Calculated properties

Task: estimate the r²SCAN+rVV10 result for CsCl-type thallium monobromide.
Answer: mass per unit volume 7.68 g/cm^3 and cohesive energy Ec 2.87 eV/atom
In experiments on it, the density is 7.56 g/cm³ (300 K) and the cohesive energy is 111.5 kcal/mol (experimental atomization energy per formula unit).

Task: estimate the r2SCAN result for AcCu5 (space group Cmcm).
Answer: mass per unit volume 9.10 g/cm^3, E_compound − E_competing phases 44 meV/atom, cohesive energy Ec 3.90 eV/atom and D(EF) 0.44 per eV per atom

Q: What does PBE give for Ba2La4Rh11 (space group P-3m1)?
A: The mass per unit volume is 9.15 g/cm^3, the E_compound − E_competing phases is 28 meV/atom, the cohesive energy Ec is 5.41 eV/atom and the D(EF) is 0.65 per eV per atom.

Q: What does r²SCAN+rVV10 give for α-Ta5Si3 (space group I4/mcm)?
A: The mass per unit volume is 13.09 g/cm^3, the E_compound − E_competing phases is 52 meV/atom, the cohesive energy Ec is 7.65 eV/atom and the D(EF) is 0.42 per eV per atom.
Experiment gives it a density of 13.06 g/cm³ (X-ray).

Q: What does r²SCAN+rVV10 give for RbRh2P2 (space group I4/mmm)?
A: The mass per unit volume is 5.69 g/cm^3, the E_compound − E_competing phases is -99 meV/atom, the cohesive energy Ec is 4.75 eV/atom and the D(EF) is 0.27 per eV per atom.

Task: estimate the r2SCAN result for FeCoAs2 (space group P21/m).
Answer: mass per unit volume 8.15 g/cm^3, E_compound − E_competing phases 100 meV/atom, cohesive energy Ec 3.92 eV/atom and D(EF) 0.40 per eV per atom

Task: estimate the r2SCAN result for Nb3Co4As4 (space group Cmm2).
Answer: mass per unit volume 7.61 g/cm^3, E_compound − E_competing phases 54 meV/atom and cohesive energy Ec 4.93 eV/atom

Q: What does r2SCAN give for BaAg2Cl4 (space group I422)?
A: The mass per unit volume is 4.35 g/cm^3 and the cohesive energy Ec is 3.43 eV/atom.